Simulation summary

At the PET-OMAD-S+D3(BJ) (machine-learned potential) level, Br3Cl3Cs2Sn2 [P4mm] ((110) plane strained biaxially by +1.6%) shows an energy relative to the unstrained cell of 2.151 meV/atom and a mean in-plane stress, positive in tension of 0.608 GPa.